Calculated properties

We ran r2SCAN on Ca2Mg7N8Sr2 [P3m1] and found that its magnetization M is 0.00 μ_B/atom.
When Pa3Sn4 [I-43d] is calculated with PBEsol, the volume is 26.5 Å3/atom.